r2SCAN gives orthorhombic La₂Co₂NiPt [Pmma, no. 51] (periodic 1/1 multilayer) (remark: doubtful: it includes the strain energy of another functional's geometry) a formation energy of -0.3 eV atom⁻¹.
RPA@r²SCAN gives cubic calcium metagermanate perovskite a formation energy of -2.5 eV atom⁻¹. In experiments on CaGeO3 (triclinic, P-1), the formation enthalpy is -1285.3 kJ/mol (298 K).